With v2-sregTM, we obtain for the (101̄0) facet of GaIn₂As₂Sb (P3̄m1) (6.8 Å slab) a vacuum work function of 4.2 eV.

With r2SCAN+D3(BJ), we obtain for a neutral S antisite on the Se site (site 2 of 3) in W₃TaS₂Se₆ (P6̄m2) (48 atoms per supercell) a mean outward relaxation of the nearest neighbours around the defect of -0.027 angstrom and a greatest distance moved by any host atom of 0.027 angstrom.

Calculations on Mn substituting for Tl in NaTlO (Pmmn) (1 in 8) with r2SCAN yield a lattice constant a of 3.408 angstrom, a unit cell dimension b of 4.630 angstrom, a unit-cell parameter c of 7.094 angstrom, an average distance from the dopant site to its 2 nearest neighbors of 1.916 angstrom and a volume change per atom of -7.790 %.

With HSE06, we obtain for Cd substituting for Zn in ZnCN2 (I-42d) (1 in 12) a lattice constant a of 9.025 angstrom, a unit-cell parameter c of 5.382 angstrom, an average distance from the dopant site to its 4 nearest neighbors of 2.214 angstrom and a volume change per atom of 1.979 %.